Computed values

YPt$_{3}$P [P4mm] was studied in PET-MAD-S 1.6 (machine-learned potential), where its formation energy equals -1.1 eV per atom.
Within LDA, KInH2F4 [I422] is found to have a formation energy of -2.1 eV per atom.